First-principles data

RbSrFe3O6 in P21 by r²SCAN+U -> cell volume per atom 18.2 Å³/atom
monoclinic Ni2Sb2Te5 in Cm, No. 8 by r²SCAN+rVV10 -> E_exf per unit area 32.4 meV/Å^2
monoclinic O4SnTe in P21, No. 4 by r²SCAN+rVV10 -> formation energy per atom -1.51 eV/atom
GeWTe3 in P-1 by r²SCAN+rVV10 -> formation energy per atom -0.08 eV/atom